Calculated properties

ωB97M-V//ωB97X-D3(BJ) run on gaseous BCl2(PH3), name: dichloro(phosphine)boron (remark: not checked against measurements) finished: vertical ionisation energy (VIE) = 6.54 eV, adiabatic ionisation potential (AIP) = 6.08 eV, VEA = 0.19 eV, adiabatic electron affinity = 0.98 eV, vertical photodetachment energy of the anion = 3.13 eV
ωB97M-V//ωB97X-D3(BJ) run on gas-phase dissociative electron attachment e⁻ + Si(CH2tBu)Cl3 → Si(CH2tBu)Cl2 + Cl⁻ (remark: not checked against measurements) finished: thermodynamic threshold (T = 0 K) = 1.24 eV
CCSD(T)//ωB97X-D3(BJ) run on gaseous TeF3, name: tellurium trifluoride finished: adiabatic electron affinity = 3.01 eV
rev-vdW-DF2//r2SCAN+rVV10 run on α-cristobalite SiO2(101) with 4.9 single silanols per nm², reaction O-SiH2(NHtBu)* + H → O-SiH(NHtBu)* + H2 (hydrogen abstraction by a radical; following O-H* + SiH2(NHtBu)2 → O-SiH2(NHtBu)* + tBuNH2; the grafted Si is bonded to one O of the surface), 1.63 nm² cell (remark: not checked against measurements) finished: ΔE_rxn (separated reactants → separated products) = -0.78 eV, relative energy of the adsorbed product state before desorption (separated reactants = 0) = -0.84 eV, desorption energy of the gaseous byproduct = 0.06 eV
r2SCAN+rVV10 run on YF3(010) surface, reaction Y* + 3 F* + SiCl4(g) → Y vacancy + YF2Cl(g) + SiFCl3(g) at a top Y atom (originally bonded to 8 F), in-plane supercell area: 1.66 nm2 (remark: this method missed its lab check on which materials etch) finished: overall energy of reaction per atom etched = 6.02 eV
r2SCAN-D4/SMD//B3LYP-D4 run on HCl-mediated In–N bond scission in the InN model cluster InCl2(H2O)-NH2 in water, explicit solvation by 3 extra waters, 1 molar etchant in preassociated form, bond from metal to entering group formed first (remark: this method missed its lab check; the metal has fewer neighbors than in many solids, so may react far more easily than its film; the metal may hold too few waters; ωB97M-V's barriers on metals are below measured ones) finished: Gibbs energy of activation at 25 °C taken as the largest increase from the reactants or any preceding minimum = 48.7 kJ/mol, common logarithm of the transition-state theory (TST) rate per bond per second with 1 molar pre-associated etchant at 25 °C = 4.3
r2SCAN-D4/SMD//B3LYP-D4 with no outer waters run on the aqueous conversion of [Ca(OH)2(H2O)6] (distorted dodecahedral, singlet) to [Ca(OH)2(H2O)5] (capped trigonal prismatic, singlet), balanced by liquid water (remark: not checked against measurements) finished: ΔG⦵ at 25 °C = 6.5 kJ/mol
HSE06 (partly with r2SCAN force constants) + T-matrix and Boltzmann transport run on rutile SnO2 (space group P4_2/mnm), substitutional molybdenum on the tin site, defect charge +2, conc. 1E20 cm-3, w/o free-carrier scattering, directional avg. (remark: the same calculation in r2SCAN missed its lab check on dopants that give free carriers; the change in the bonds probably reaches beyond the atoms calculated) finished: κ_lat at 300 K with the defects modeled as pure mass disorder = 46.9 W/m·K